First-principles data

* Ag7SnSe6 (R3): r²SCAN plasma frequency 1.93 eV, rms Fermi velocity 2.09 ×10⁵ m/s, resistivity times mean free path 29.7 ×10⁻¹⁶ Ω m², lowest plasma frequency 1.02 eV, highest plasma frequency 2.25 eV, resistivity times mean free path along best axis 22.5 ×10⁻¹⁶ Ω m²